First-principles data

crystal & symmetry & case & theory & remark & result \\
\hline
Sn$_5$Ge$_3$Si$_4$ & P3m1, No. 156 & neutral silicon-site vacancy (V$_{Si}$) (site 1 of 4), 36-atom cell & r²SCAN & doubtful: a label or description may not fit the structure that was computed & average outward relaxation of the first-neighbor shell around the defect -0.480 angstrom \\
LaIr$_2$GeSi & I4mm, No. 107 & (100) surface, 12.4 Å film & r²SCAN+SOC & - & work function Φ 4.17 eV \\
CuSeO$_4$ & P$\bar{1}$, No. 2 & substitutional nitrogen impurity at the oxygen site (N$_{O}$) (site 2 of 4), 1 in 24 & r²SCAN & - & total spin magnetic moment of the cell 5 Bohr magnetons; maximum local spin moment 0.701 Bohr magnetons \\
Ti$_2$Se$_3$ & R$\bar{3}$c, No. 167 & - & r²SCAN+SOC & - & N(E) within ~0.2 eV of E$_F$ 0.593 states/eV per atom \\
ordered Hf$_2$Ga$_{0.5}$Al$_{0.5}$N & Amm2, No. 38 & - & r²SCAN & - & length of lattice vector a 14.02 angstrom; b 3.187 angstrom; lattice parameter c 5.518 angstrom; crystal density 11.30 g/cm3; average nearest-neighbour interatomic distance 2.397 angstrom; average distance from Ga to its 12 nearest neighbors 3.025 angstrom \\
PtAuAg$_2$ & P$\bar{6}$m2, No. 187 & - & GGA-PBEsol & - & elastic constant C$_{13}$ 115.0 GPa; elastic constant C$_{33}$ 245.5 GPa; elastic constant C$_{44}$ 28.89 GPa; Poisson's ratio ν$_H$ in the Hill approximation 0.375; polycrystalline P-wave velocity 3.857 km s⁻¹; polycrystalline shear wave velocity 1.725 km s⁻¹ \\
La$_2$RhAs$_2$ & P6$_3$/mmc, No. 194 & - & r²SCAN+SOC & doubtful: it includes the strain energy of another functional's geometry & ΔH$_f$ -1.47 eV/atom \\
Sr2NiCu & R3m & neutral Sr vacancy (site 2 of 2), 28-atom cell, from the pure elements & r²SCAN & - & formation energy 2.17 eV \\